At the rVV10 level, C22H18N4O6S2 in P2_1/c (+1.5% uniaxial strain along [100], other dimensions held) shows a computed band gap of 1.35 eV.
At the OFR2 level, LaSr3Pd in I4mm shows an energy of formation of -0.18 eV per atom.
At the MACE-MPA-0 (machine-learned potential) level, Sn2Ni2TaY in R3m (remark: without LO-TO splitting) shows a top optical phonon of 236 cm⁻¹.
According to SOGGA11-X, BaN6 in P21/m has a computed smallest direct gap of 6.845 eV.
At the HSE12 level, BiIn3Cu4 in C2/m shows a density of states within about 0.4 eV of the Fermi level of 0.310 states/eV per atom.
According to MACE-MPA-0 (machine-learned potential), Mo2CrNbC2N2 in P-3m1 has a volume of 10.0 Å³ per atom.
At the DFT (LDA) level, SnTaHfTe6 in P3m1 (remark: doubtful: it includes the strain energy of another functional's geometry) shows an energy of formation of -0.35 eV per atom.
According to DFT (r2SCAN), Au2Cr in Pnma (remark: not the ground state) has a density of states within about 0.4 eV of the Fermi level of 0.549 states/eV per atom, a spin polarisation near the Fermi level of 42.86 %, a shear modulus (Hill average) of 32.96 GPa, a Young's modulus (Hill average) of 90.89 GPa, a largest spin moment on one atom of 3.924 μB and a Poisson's ratio (Hill average) of 0.379.
According to DFT-PBEsol, Ru4CoAu4 in I4/mmm (-2.4% biaxial strain in the (100) plane) has a density of states within about 0.2 eV of the Fermi level of 1.177 states/eV per atom, a spin polarisation near the Fermi level of -26.23 %, a largest spin moment on one atom of 1.883 μB, an energy relative to the unstrained cell of 17.33 meV/atom and a mean in-plane stress, positive in tension of -7.601 GPa.
At the HSE03 level, Ru2Co in Cmcm (on the lattice of CoNi2) shows a density of states within about 0.2 eV of the Fermi level of 0.724 states/eV per atom.
At the TM level, Zn3Ti5 in Cmmm shows a density of states within about 0.2 eV of the Fermi level of 0.969 states/eV per atom.
According to DFT-PBEsol, Ru5W2 in R-3m (+1.2% biaxial strain in the (0001) plane) has a density of states within about 0.2 eV of the Fermi level of 1.132 states/eV per atom, an energy relative to the unstrained cell of 7.972 meV/atom and a mean in-plane stress, positive in tension of 7.258 GPa.